DFT results

| Crystal | Space group | System | Method | E_strained − E_unstrained [meV/atom] | Uniaxial stress σ (positive in tension) [GPa] |
|---|---|---|---|---|---|
| strontium carbonate (SrCO3) | R3m | -1.5% axial strain in the [0001] direction | GGA-PBEsol | 0.473 | -0.646 |